Calculated properties

According to DFT-r2SCAN, platinum telluride (Pt₂Te) (space group C2/m) has a Pt–Te nearest-neighbor distance of 2.61 Å. According to r2SCAN+rVV10, C₂₀H₁₂Br₅I (space group P1̄) has a C–H nearest-neighbor distance of 1.08 Å, a shortest C–C bond length of 1.38 Å, a C–Br nearest-neighbor distance of 1.90 Å and a C–I nearest-neighbor distance of 2.10 Å. According to DFT-r2SCAN, scandium zirconium germanide (ScZr₂Ge₂) (space group P4/mbm) has a shortest Ge–Ge bond length of 2.69 Å, a Zr–Ge nearest-neighbor distance of 2.79 Å and a Sc–Ge nearest-neighbor distance of 2.81 Å. According to DFT-r2SCAN, Ti₄Ta₂C₃Sb₃ (space group C2/c) has a Ta–C nearest-neighbor distance of 2.16 Å, a Ti–C nearest-neighbor distance of 2.16 Å and a Ti–Sb nearest-neighbor distance of 2.85 Å.